{"formula": "Al₂ScN₃", "sg": "Cc, no. 9", "xc": "PBE", "hole effective mass (harmonic mean over directions) [mₑ]": 0.785}
{"formula": "r-BN", "sg": "R3m", "case": "sheet, 1 layer", "xc": "non-SCC DFTB+LJ (tight binding)", "hole effective mass (harmonic mean over directions) [mₑ]": 0.650}